HISS predicts that the oxygen-vacancy–hydrogen complex near the interface of Al$_{2}$O$_{3}$-capped GaN(0001) (1.1 Å deep in a-Al$_{2}$O$_{3}$ on N-face GaN (000$\bar{1}$), interface 2) (remark: one site in one model; shallow levels aren't counted; the passivant doesn't stay bonded at the defect; the defect moves or rebonds away from this site; includes a wider rearrangement of the stack; its depth differs with its charge) has an equilibrium trap charge state with the Fermi level at E$_{v}$ of GaN of 3 e and a stable charge state for the Fermi level at the GaN conduction band minimum of -1 e.